revPBE predicts that Fe3CoPtNi (P4mm) (+1% biaxial strain in the (001) plane) has a net magnetic moment of 1.8 μB/atom. DFT-r2SCAN predicts that Mn2Fe3Ni7 (Fmmm) (remark: doubtful: it relaxed to a cell whose proportions differ from the given one's by over 8%) has a net magnetic moment of 1.8 μB/atom. rev-vdW-DF2 predicts that FeNbSe4 (P-6m2) (+1.2% biaxial strain in the (0001) plane) has a net magnetic moment of 0.3 μB/atom. DFT-PBE predicts that Mn4Sn2P (I4/mcm) has a net magnetic moment of 1.3 μB/atom. DFT-r2SCAN predicts that BaIn2V4O12 (I-4) has a net magnetic moment of 0.0 μB/atom. DFT-PBE gives Mn3SeO6 (R3) a net magnetic moment of 0.7 μB/atom. DFT-PBE gives ScFe3Mn3Sn6 (P6mm) (+0.75% biaxial strain in the (0001) plane) a net magnetic moment of 1.1 μB/atom. LAK predicts that CrF2 (P21/c) (+0.75% uniaxial strain along [100]) has a net magnetic moment of 1.3 μB/atom. DFT-HSE06 gives Sr2SnRuO6 (I4/m) a net magnetic moment of 0.2 μB/atom. DFT (LDA) gives FeCoPt (P3m1) a net magnetic moment of 1.5 μB/atom. AM05 predicts that MnCoNi2 (Pmm2) has a net magnetic moment of 1.2 μB/atom. SCAN gives 1T-Li2MnO2 (+1% uniaxial strain along [0001]) a net magnetic moment of 1.0 μB/atom. DFT-PBE predicts that NiCoIn (P63/mmc) has a net magnetic moment of 0.3 μB/atom. DFT-PBE gives MnCoNi6 (P4/mmm) (+0.8% biaxial strain in the (001) plane) a net magnetic moment of 1.1 μB/atom. DFT-PBE predicts that HfCoSi (F-43m) has a net magnetic moment of 0.3 μB/atom. DFT-PBEsol predicts that Mn2Fe2PdNi3 (P4mm) (+1.5% uniaxial strain along [001]) has a net magnetic moment of 1.8 μB/atom.